TiRu (Pm-3m), on the lattice of VRu by LDA -> DOS within ~0.2 eV of E_F 0.264 states/eV per atom, average Fermi velocity 7.596 10⁵ m/s
Pt6InBi (P4/mmm, No. 123) by r2SCAN -> DOS within ~0.2 eV of E_F 0.395 states/eV per atom
Li2RhGa (F-43m), on the lattice of Li2AuGa by r2SCAN+rVV10 -> DOS within ~0.2 eV of E_F 0.344 states/eV per atom, average Fermi velocity 7.623 10⁵ m/s
Pd2Ni2SiGe3 (Pm, No. 6), (001) biaxial strain, ε = +3% by rVV10 -> DOS within ~0.2 eV of E_F 0.280 states/eV per atom
TaAl (Pm-3m) by LAK -> DOS within ~0.2 eV of E_F 0.866 states/eV per atom, average Fermi velocity 4.825 10⁵ m/s
InB3N4 (P-6m2, No. 187) by r2SCAN+rVV10 -> DOS within ~0.2 eV of E_F 0.078 states/eV per atom
AuInO2 (P3m1, No. 156) by r2SCAN -> DOS within ~0.2 eV of E_F 0.380 states/eV per atom, average Fermi velocity 2.786 10⁵ m/s
Ni3Si (Pm-3m) by PBEsol (remark: doubtful) -> DOS within ~0.2 eV of E_F 0.452 states/eV per atom
IrPdNi2Si2Ge2 (Pm), +1.5% biaxial strain in the (001) plane by PBE+rVV10L -> DOS within ~0.2 eV of E_F 0.305 states/eV per atom
BiRhO2S (P4mm, No. 99) by PBE -> DOS within ~0.2 eV of E_F 0.485 states/eV per atom
AuAgHg6 (R-3m, No. 166) by PBE (remark: doubtful) -> DOS within ~0.2 eV of E_F 0.320 states/eV per atom
Fe3ZnC (Pm-3m), +0.8% biaxial strain in the (001) plane by PBEsol -> DOS within ~0.2 eV of E_F 0.696 states/eV per atom, spin polarization around the Fermi energy -73.23 %, largest local spin magnetic moment μ_spin 1.459 μ_B, strain energy 2.108 meV atom⁻¹, ⟨σ_∥⟩ (tension positive) 4.032 GPa
PbRu2SnO6 (P4/mmm, No. 123), under 8 GPa pressure by PBEsol (remark: doubtful: the k-mesh, or the interpolation on it, may be too coarse) -> DOS within ~0.2 eV of E_F 0.911 states/eV per atom
PdCuAl2 (P-3m1, No. 164) by AM05 -> DOS within ~0.2 eV of E_F 0.448 states/eV per atom, average Fermi velocity 8.215 10⁵ m/s
Ge3Si2C3 (Pm) by GFN1-xTB (tight binding) -> DOS within ~0.2 eV of E_F 0.050 states/eV per atom
TaNbC (P3m1, No. 156), (10-10) biaxial strain, ε = +3% by rSCAN (remark: doubtful: the k-mesh, or the interpolation on it, may be too coarse) -> DOS within ~0.2 eV of E_F 0.278 states/eV per atom